Simulation summary

## LuScO3 (space group P63cm)
DFT (r2SCAN) results
G-modulus: 77 GPa
Young's modulus of elasticity: 200 GPa

## Ba6HgMn4O15 (space group R32)
r2SCAN+U results
G-modulus: 47 GPa
Young's modulus of elasticity: 122 GPa

## Zr3NiO (space group Cmcm)
DFT (r2SCAN) results
G-modulus: 76 GPa
Young's modulus of elasticity: 196 GPa

## Sc3HfN4 (space group Pm-3m)
DFT-PBEsol results
G-modulus: 183 GPa
Young's modulus of elasticity: 436 GPa

## MgGa2N2 (space group P3m1)
DFT (r2SCAN) results
G-modulus: 60 GPa
Young's modulus of elasticity: 156 GPa

## SrCo2Ga3Al6 (space group P6/mmm)
DFT (r2SCAN) results
G-modulus: 62 GPa
Young's modulus of elasticity: 153 GPa

## WB3As5 (space group P6_3mc)
DFT (r2SCAN) results
G-modulus: 108 GPa
Young's modulus of elasticity: 254 GPa

## Ca3NdTbTe3Se2 (space group R3m)
DFT (r2SCAN) results
G-modulus: 29 GPa
Young's modulus of elasticity: 74 GPa

## Ca2FeMo3O12 (space group C2/c)
r2SCAN+U results
G-modulus: 29 GPa
Young's modulus of elasticity: 79 GPa

## Ti4Mo3 (space group R-3)
DFT (r2SCAN) results
G-modulus: 46 GPa
Young's modulus of elasticity: 125 GPa

## NbW3 (space group Immm)
DFT (r2SCAN) results
G-modulus: 127 GPa
Young's modulus of elasticity: 331 GPa

## ordered K0.25Na0.75TaSi2O7 (space group P1)
DFT (r2SCAN) results
G-modulus: 54 GPa
Young's modulus of elasticity: 130 GPa

## P4Se3 (space group Pnma)
r2SCAN+rVV10 results
G-modulus: 4 GPa
Young's modulus of elasticity: 11 GPa

## VFe5AlSi3 (space group R3m)
DFT (r2SCAN) results
G-modulus: 172 GPa
Young's modulus of elasticity: 424 GPa

## SrLa3LuSi3O13 (space group P2_1)
DFT (r2SCAN) results
G-modulus: 59 GPa
Young's modulus of elasticity: 154 GPa

## La4Ni2HfTiO12 (space group P-1)
r2SCAN+U results
G-modulus: 80 GPa
Young's modulus of elasticity: 206 GPa